Calculations on Br5CaClMn (space group P1) with r²SCANh yield a highest spin magnetic moment among all atomic sites of 3.372 μ_B.
Calculations on Ba2RuInO6 (space group Fm-3m) with HSE06 hybrid DFT (remark: not the ground state) yield a highest spin magnetic moment among all atomic sites of 1.826 μ_B, a ν_H of 0.268, an isotropic aggregate V_P of 6.205 km s⁻¹, a transverse wave speed c_T in a polycrystalline solid of 3.494 km s⁻¹ and a Θ_D (elastic) of 483.5 K.
Calculations on F6FrOs (space group R-3m) (+1% equibiaxial strain in (10-10)) with DFT (PBEsol) yield a highest spin magnetic moment among all atomic sites of 1.588 μ_B, an energy difference ΔE with respect to the unstrained lattice of 0.278 meV per atom and a mean biaxial stress (tension positive) of 0.227 GPa.
With vdW-DF, we obtain for CuC4N2H4Cl2 (space group C2/m) (under 6 GPa) a highest spin magnetic moment among all atomic sites of 0.490 μ_B.
With PBEsol+SOC, we obtain for GdTaO4 (space group P2/c) (+4.5% shear strain between [010] and [100]) a highest spin magnetic moment among all atomic sites of 6.742 μ_B and a magnitude of the largest atomic orbital magnetic moment of 0.015 μ_B.
Calculations on V2Ag3Au5 (space group Amm2) with PBEsol+SOC yield a highest spin magnetic moment among all atomic sites of 1.400 μ_B and a magnitude of the largest atomic orbital magnetic moment of 0.011 μ_B.
With vdW-DF-C09, we obtain for CsF6Os (space group R-3m) a highest spin magnetic moment among all atomic sites of 2.012 μ_B.
Calculations on AcCuF6 (space group C2/m) with DFT-LDA yield a highest spin magnetic moment among all atomic sites of 1.039 μ_B.
With M06-SX, we obtain for Rb2MnI4 (space group I4/mmm) (-0.75% biaxial strain in the (001) plane) a highest spin magnetic moment among all atomic sites of 4.570 μ_B.
Calculations on Ce2O2Te (space group P-3m1) with HSE06 hybrid DFT yield a highest spin magnetic moment among all atomic sites of 0.931 μ_B.
With AM05, we obtain for F6GaInMn (space group P312) (-3% equibiaxial strain in (0001)) a highest spin magnetic moment among all atomic sites of 4.578 μ_B, an energy difference ΔE with respect to the unstrained lattice of 8.532 meV per atom and a mean biaxial stress (tension positive) of -2.722 GPa.
Calculations on Ba2O4V (space group I4/mmm) (+3% equibiaxial strain in (100)) with optB86b-vdW+U yield a highest spin magnetic moment among all atomic sites of 0.987 μ_B.